| compound | space group | method | isotropic shear modulus μ (Hill approximation) [GPa] | E_Hill [GPa] | elastic stiffness coefficient c11 [GPa] | elastic stiffness coefficient c12 [GPa] | elastic stiffness coefficient c13 [GPa] | elastic stiffness coefficient c33 [GPa] |
|---|---|---|---|---|---|---|---|---|
| RhAg2Zn3 | P4/mmm | PET-OMAD-S (machine-learned potential) | 41.69 | 112.2 | 164.6 | 100.5 | 109.8 | 130.3 |